{"compound": "NdIrP", "space_group": "I41md", "method": "r2SCAN", "minimum iridium–phosphorus bond distance d_min [Å]": 2.36, "minimum neodymium–iridium bond distance d_min [Å]": 3.07}
{"compound": "HoAuAl", "space_group": "Pnma", "method": "r2SCAN", "C11 [GPa]": 172, "C12 [GPa]": 65.3, "C13 [GPa]": 68.9, "C22 [GPa]": 177, "C23 [GPa]": 86.7, "C33 [GPa]": 162}
{"compound": "PtGa", "space_group": "Pnma", "method": "r2SCAN", "Vzz at the Ga nucleus [×10²¹ V/m²]": 3.22, "EFG asymmetry (Ga)": 0.17, "magnitude of the Ga quadrupole coupling constant [MHz]": 13.3, "highest zero-field quadrupole resonance frequency of the Ga nuclei [MHz]": 6.69}
{"compound": "LiGdW2O8", "space_group": "P2/c", "method": "r2SCAN", "mean net atomic charge of Li from Bader analysis [e]": 0.92, "mean net atomic charge of Gd from Bader analysis [e]": 2.27, "mean net atomic charge of W from Bader analysis [e]": 3.09, "mean net atomic charge of O from Bader analysis [e]": -1.17}
{"compound": "CaAl2Si2O8", "space_group": "P-1", "method": "r2SCAN", "effective mass of holes in a direction inclined at 3° to [111] [m0]": 4.3, "mh at 18° to [001] [m0]": 13, "effective mass of holes in a direction inclined at 6° to [1−10] [m0]": 31}
{"compound": "AgCu2IrCl8", "space_group": "P-1", "method": "r²SCAN+U", "silver 4d occupation number per atom": 9.6, "occupied Ag 4d band center relative to the Fermi level [eV]": -3.24, "copper 3d occupation number per atom": 9.7, "occupied Cu 3d band center relative to the Fermi level [eV]": -2.00, "iridium 5d occupation number per atom": 7.2, "occupied Ir 5d band center relative to the Fermi level [eV]": -3.00}
{"compound": "Rh2AgB", "space_group": "P-3m1", "method": "r2SCAN", "Vzz at the Rh nucleus [×10²¹ V/m²]": -1.63, "EFG asymmetry (Rh)": 0.00, "Vzz at the Ag nucleus [×10²¹ V/m²]": -2.70, "EFG asymmetry (Ag)": 0.00, "Vzz at the B nucleus [×10²¹ V/m²]": 0.00}
{"compound": "AgTa2F11", "space_group": "Ibam", "method": "r2SCAN", "formation energy from the elements [eV/atom]": -3.1}
{"compound": "Ag3WO3F3", "space_group": "R3", "method": "r²SCAN shifted to the HSE06 gap", "direct absorption onset at α = 1 μm⁻¹ [eV]": 3.82, "calculated blueshift of the absorption onset from the bandgap [eV]": 0.62, "direct absorption onset at α = 10 μm⁻¹ [eV]": 4.46, "direct contribution to the absorption coefficient at 589 nm [per μm]": 0.00, "ideal solar cell efficiency for a 0.5 μm thick absorber with direct absorption only [%]": 0.3}
{"compound": "ScPd2Al", "space_group": "P63/mmc", "method": "r2SCAN", "L* (CIELAB colour)": 68, "a*": 11, "CIELAB b* (+ yellow, − blue)": -8, "C*ab": 13}
{"compound": "PrMgSi2", "space_group": "I41/amd", "method": "r2SCAN", "praseodymium 5d occupation number per atom": 2.5, "occupied Pr 5d band center relative to the Fermi level [eV]": -2.53, "silicon 3p occupation number per atom": 3.1, "occupied Si 3p band center relative to the Fermi level [eV]": -3.45}
{"compound": "Rb3Y2ScS6", "space_group": "C2/m", "method": "HSE06", "calculated band gap [eV]": 3.1}
{"compound": "PbBPO5", "space_group": "P3121", "method": "r²SCAN shifted to the HSE06 gap with spin–orbit coupling", "ordinary refractive index at 589 nm": 1.88, "refractive index along the c axis at 589 nm": 1.91}
{"compound": "TaVSi", "space_group": "Pnma", "method": "r2SCAN", "density of states at the Fermi level with spin-orbit coupling [per eV per atom]": 0.36, "cohesive energy per atom with spin-orbit coupling (SOC) [eV/atom]": 6.28}
{"compound": "Ag2S", "space_group": "P4/nmm", "method": "r²SCAN+rVV10", "mean net atomic charge of Ag from Bader analysis [e]": 0.33, "mean net atomic charge of S from Bader analysis [e]": -0.66}
{"compound": "CaPdSn3", "space_group": "I4mm", "method": "r2SCAN", "mean net atomic charge of Ca from Bader analysis [e]": 1.45, "mean net atomic charge of Pd from Bader analysis [e]": -0.98, "mean net atomic charge of Sn from Bader analysis [e]": -0.16}